First-principles data

CuGeF₆ [R-3] | DFT-PBEsol | spin polarisation near the Fermi level: -99.20 % | highest spin magnetic moment among all atomic sites: 0.773 μ_B